Computed values

crystal & system & functional & remark & result \\
\hline
adsorbate-free Cu(111) & one impact of a neutral 25 eV Ar atom, arriving at 90° to the surface plane, directed at a point 0.1 Å from the highest copper atom, line of approach 0.10 Å from top Cu and 1.36 Å from Cu 2.1 Å down from the top, target at 0 K, depths beneath the host's outermost atom, negative toward the vacuum & r2SCAN molecular dynamics & one trajectory, not a mean & projectile depth position (t = 46.7 fs) -1.67 angstrom; projectile depth position (t = 62.3 fs) -2.24 angstrom; projectile depth position (t = 78.6 fs) -2.87 angstrom; projectile depth position (t = 94.9 fs) -3.50 angstrom \\
clean Si(100)-p(2×2) with buckled dimers & one impact of a neutral 25 eV Ar atom, arriving at 90° to the surface plane, directed at a point 0.1 Å from the highest silicon atom, line of approach 0.10 Å from top Si and 1.82 Å from Si 1.4 Å down from the top, target at 0 K, depths beneath the host's outermost atom, negative toward the vacuum & r2SCAN molecular dynamics & one trajectory, not a mean & projectile depth position (t = 1.2 fs) -3.77 angstrom; projectile depth position (t = 7.1 fs) -3.12 angstrom; projectile depth position (t = 13.1 fs) -2.47 angstrom; projectile depth position (t = 19.2 fs) -1.82 angstrom; projectile depth position (t = 26.4 fs) -1.21 angstrom; projectile depth position (t = 28 fs) -1.12 angstrom \\
graphite(0001) & one impact of a neutral 5 eV Ar atom, incident at 45° from the normal, on a line that passes 1.90 Å from C at the top and 0.92 Å from C at the top, slab at 0 K, depths below the host's highest atom, negative above it & r2SCAN molecular dynamics & one trajectory, not a mean & projectile depth position (t = 80.6 fs) -2.21 angstrom; projectile depth position (t = 98.8 fs) -2.50 angstrom; projectile depth position (t = 117 fs) -2.83 angstrom; projectile depth position (t = 135.2 fs) -3.17 angstrom; projectile depth position (t = 153.3 fs) -3.52 angstrom \\
adsorbate-free W(100) & one impact of a neutral 8 eV He atom, incidence along the surface normal, impact parameter 1.45 Å with respect to first-layer W and 1.35 Å with respect to W at 1.5 Å depth, surface temperature 0 K, depth counted downward from the top host atom & r2SCAN molecular dynamics & one trajectory, not a mean & projectile depth position (t = 18.9 fs) 0.02 angstrom; projectile depth position (t = 24.3 fs) 0.53 angstrom; projectile depth position (t = 56.8 fs) 1.57 angstrom; projectile depth position (t = 87.4 fs) -0.32 angstrom; projectile depth position (t = 102.3 fs) -2.17 angstrom; projectile depth position (t = 111.4 fs) -3.40 angstrom \\
bare monoclinic HfO2(-111) & one impact of a neutral 50 eV Ar atom, incident along the normal, on a line that passes 0.83 Å from O 1.0 Å below the top and 1.46 Å from Hf 1.5 Å below the top, slab at 0 K, depths below the host's highest atom, negative above it & r2SCAN molecular dynamics & one trajectory, not a mean & projectile depth position (t = 0.8 fs) -2.77 angstrom; projectile depth position (t = 5 fs) -2.12 angstrom; projectile depth position (t = 9.2 fs) -1.47 angstrom; projectile depth position (t = 13.4 fs) -0.82 angstrom; projectile depth position (t = 17.9 fs) -0.18 angstrom; projectile depth position (t = 23.4 fs) 0.44 angstrom \\
adsorbate-free Pt(111) & one impact of a neutral 6.8 eV Xe atom, 45° off normal, 0 K slab, initial line of flight 0.92 and 1.05 Å from two Pt atoms of the top layer, depth z positive into the slab from the outermost host atom & r2SCAN molecular dynamics & one trajectory, not a mean & projectile depth position (t = 123.1 fs) -1.95 angstrom; projectile depth position (t = 140.4 fs) -2.03 angstrom; projectile depth position (t = 199.7 fs) -2.86 angstrom; projectile depth position (t = 228.5 fs) -3.31 angstrom; projectile depth position (t = 257.2 fs) -3.76 angstrom; projectile depth position (t = 315.1 fs) -4.65 angstrom \\
monolayer of MoS2 & one impact of a neutral 5 eV Cl atom, incident along the normal, on a line that passes 1.44 Å from S at the top and 1.89 Å from S at the top, slab at 0 K, depths below the host's highest atom, negative above it & r2SCAN molecular dynamics & one trajectory, not a mean & projectile depth position (t = 1.3 fs) -3.43 angstrom; projectile depth position (t = 13 fs) -2.80 angstrom; projectile depth position (t = 24.5 fs) -2.17 angstrom; projectile depth position (t = 36.6 fs) -1.55 angstrom; projectile depth position (t = 51 fs) -1.06 angstrom; projectile depth position (t = 65.5 fs) -1.08 angstrom \\
bare p(2×2)-reconstructed Si0.5Ge0.5(100) surface with buckled dimers & one impact of a neutral 25 eV Ar atom, incident along the normal, aimed at a point 0.1 Å from the middle of the widest gap between the top atoms, on a line that passes 0.51 Å from Ge 2.9 Å below the top and 1.52 Å from Ge 4.3 Å below the top, slab at 0 K, depths below the host's highest atom, negative above it & r2SCAN molecular dynamics & one trajectory, not a mean & projectile depth position (t = 1.2 fs) -2.12 angstrom; projectile depth position (t = 7.1 fs) -1.47 angstrom; projectile depth position (t = 13 fs) -0.82 angstrom; projectile depth position (t = 19 fs) -0.17 angstrom; projectile depth position (t = 25.2 fs) 0.47 angstrom; projectile depth position (t = 32.2 fs) 1.11 angstrom \\